- monoclinic niobium ditelluride in C2/m, #12, +0.75% uniaxial strain along [010]: SevenNet-l3i5 (machine-learned potential) strain energy 0.221 meV/atom, uniaxial tensile stress (negative in compression) 0.335 GPa
- Zr2TiPtS8 in P2/m, +2.4% uniaxial strain along [010]: SevenNet-l3i5+D3(BJ) (machine-learned potential) strain energy 4.083 meV/atom, uniaxial tensile stress (negative in compression) 2.774 GPa
- Heusler AlCo2Ta, +2% biaxial strain in the (110) plane, other dimensions held: MACE-MPA-0 (machine-learned potential) strain energy 16.18 meV/atom, mean in-plane normal stress in the tension-positive convention 9.418 GPa
- AlAu4GaLa2Zn2 in C222, #21, +1.8% shear strain between [100] and [010]: r²SCAN+SOC strain energy 0.745 meV/atom, shear stress 0.631 GPa